{"compound": "Zr-doped 2H-WS2 (P63/mmc) with 4.17% of W sites substituted (7.7×10²⁰ cm⁻³)", "system": "bulk layered structure, periodically repeated neutral impurities, r2SCAN+rVV10 lattice of the pure host, spin-orbit coupling not included", "method": "r²SCAN on r²SCAN+rVV10 geometries", "remark": "not checked against measurements; its carriers just fill a band of the ordered array, and might be free in a random alloy", "shift on doping of the lowest level into which the valence band edge splits [eV]": -0.748, "spectral weight of the lowest level into which the valence band edge splits [%]": 9, "shift on doping of the second-lowest level into which the valence band edge splits [eV]": 0.134, "spectral weight of the second-lowest level into which the valence band edge splits [%]": 89}
{"compound": "ZnSe (F-43m) with As on 6.25% of the Se sites (1.4×10²¹ cm⁻³)", "system": "periodic array of neutral dopants, at the undoped r2SCAN lattice, no spin-orbit coupling", "method": "LAK on r²SCAN geometries", "remark": "not checked against measurements", "shift on doping of the lowest level into which the valence band edge splits [eV]": -0.454, "spectral weight of the lowest level into which the valence band edge splits [%]": 19, "shift on doping of the second-lowest level into which the valence band edge splits [eV]": 0.307, "spectral weight of the second-lowest level into which the valence band edge splits [%]": 79}
{"compound": "Cd-doped GaP (F-43m, 3.9×10²⁰ cm⁻³, 1.56% of Ga sites substituted)", "system": "periodic neutral impurities, r2SCAN lattice of the undoped host, spin-orbit coupling neglected", "method": "TASK on r²SCAN geometries", "remark": "not checked against measurements", "shift on doping of the lowest level into which the valence band edge splits [eV]": -0.398, "spectral weight of the lowest level into which the valence band edge splits [%]": 11, "shift on doping of the second-lowest level into which the valence band edge splits [eV]": 0.098, "spectral weight of the second-lowest level into which the valence band edge splits [%]": 88}
{"compound": "Si_Ti-doped cubic SrTiO3 (Pm-3m) at 3.7% Ti-site occupancy (6.2×10^20 cm^-3)", "system": "periodic neutral impurities, r2SCAN lattice of the undoped host, spin-orbit coupling neglected", "method": "TASK on r²SCAN geometries", "remark": "not checked against measurements", "shift on doping of the lowest level into which the valence band edge splits [eV]": -0.016, "spectral weight of the lowest level into which the valence band edge splits [%]": 37, "shift on doping of the second-lowest level into which the valence band edge splits [eV]": 0.080, "spectral weight of the second-lowest level into which the valence band edge splits [%]": 61}